DFT results

Calculations on ordered PbZr0.75Ti0.25O3 in I4mm with hybrid DFT (HSE06) yield a calculated bandgap of 3.28 eV.
Calculations on CoB in I4_1/amd with DFT (r2SCAN) yield a crystallographic density Dx of 7.55 g/cm^3, a decomposition energy (negative if stable) of 36 meV/atom, a cohesive energy per atom of 5.71 eV per atom and a N(EF) of 0.38 per eV per atom. As measured, CoB (Pnma) has a density of 7.25 g/cm³ (single crystal, 291 K, specific gravity).